Computed values

| Formula | Case | Functional | Remark | Result |
|---|---|---|---|---|
| clean Cu(111) surface | triethylaluminium adsorbed on a full inhibitor layer of aniline (bound by aniline → C6H6N* + ½ H2; 5.4 per nm²), supercell area 1.48 nm², p_gas = 10 Pa | transition-state theory on optB88-vdW//r²SCAN+rVV10 | not checked against measurements; with estimated vibrations | log10 of the equilibrium fractional coverage of the molecular (non-dissociated) precursor state at 250 °C, ignoring its reactions -7.5 |
| amorphous HfO2 with 6.7 OH per nm² | trichloro(cyclopentadienyl)hafnium adsorbed on a full inhibitor layer of aniline (bound by aniline + OH* → C6H6N* + H2O; 4.2 per nm²), less one molecule per cell,, 1.19 nm² cell, gas at 10 Pa | transition-state theory on HSE06-D3(BJ)//r²SCAN+rVV10 | not checked against measurements; one patch of a glass that a learned potential made; with estimated vibrations | log10 of the equilibrium fractional coverage of the molecular (non-dissociated) precursor state at 250 °C, ignoring its reactions -5.8 |
| bare TiN(100) surface | tricarbonyl(trimethylenemethane)ruthenium adsorbed on a full inhibitor layer of CF3C2H4SH (bound by CF3C2H4SH → C3H4SF3* + ½ H2; 5.6 per nm²), supercell area 1.78 nm², p_gas = 10 Pa | transition-state theory on rev-vdW-DF2//r²SCAN+rVV10 | not checked against measurements; with estimated vibrations | log10 of the equilibrium fractional coverage of the molecular (non-dissociated) precursor state at 250 °C, ignoring its reactions -12.3 |
| (2×2) oxygen-covered Ru(0001) surface (¼ ML in threefold hcp sites) | MoO2Cl2 adsorbed on a full inhibitor layer of aniline (bound by aniline → C6H6N* + ½ H2; 4.0 per nm²), less one molecule per cell,, supercell area 1.76 nm², p_gas = 10 Pa | transition-state theory on optB88-vdW//r²SCAN+rVV10 | not checked against measurements; with estimated vibrations | log10 of the equilibrium fractional coverage of the molecular (non-dissociated) precursor state at 400 °C, ignoring its reactions -1.1 |
| NH2/NH-terminated amorphous Si3N4 (4.3 NH2/nm², 4.3 NH/nm²) | tetrakis(dimethylamido)hafnium adsorbed on a full inhibitor layer of phenol (bound by phenol → C6H5O* + H*; 1.7 per nm²), supercell area 1.16 nm², p_gas = 10 Pa | transition-state theory on HSE06-D3(BJ)//r²SCAN+rVV10 | not checked against measurements; one patch of a glass that a learned potential made; the slab has a lower form; with estimated vibrations | log10 of the equilibrium fractional coverage of the molecular (non-dissociated) precursor state at 250 °C, ignoring its reactions -4.1 |
| methylated amorphous SiO2 (a model of SiOCH), with 2.8 Si-CH3 and 1.4 OH per nm² | bis(1-dimethylamino-2-propoxo)copper adsorbed, 1.45 nm² cell, gas at 10 Pa | transition-state theory on optB88-vdW//r²SCAN+rVV10 | not checked against measurements; one patch of a glass that a learned potential made; the slab may have a lower form | log10 of the equilibrium fractional coverage of the molecular (non-dissociated) precursor state at 250 °C, ignoring its reactions -0.2 |
| bare W(110) | H2O adsorbed on a full inhibitor layer of butyl(dimethylamino)dimethylsilane (bound by SiMe2(nBu)(NMe2) → SiC8H20N* + ½ H2; 2.0 per nm²), 1.48 nm² cell, gas at 10 Pa | transition-state theory on rev-vdW-DF2//r²SCAN+rVV10 | r2SCAN+rVV10 missed its lab check on layers' densities and losses | log10 of the equilibrium fractional coverage of the molecular (non-dissociated) precursor state at 250 °C, ignoring its reactions -10.2 |
| clean Mo(110) surface | MoCl5 adsorbed on a full inhibitor layer of CF3C2H4SH (bound by CF3C2H4SH → C3H4SF3* + ½ H2; 5.9 per nm²), supercell area 1.54 nm², p_gas = 10 Pa | transition-state theory on r²SCAN+rVV10 | not checked against measurements; with estimated vibrations | log10 of the equilibrium fractional coverage of the molecular (non-dissociated) precursor state at 400 °C, ignoring its reactions -10.0 |